PBEsol predicts that PbSnSTe (C2/m, monoclinic) has an average volume per atom of 28.0 Å³ per atom.